Computed values

Calculations on CdPt<sub>2</sub>Y (Fm-3m, No. 225) with r2SCAN yield an average volume per atom of 19.2 Å^3/atom.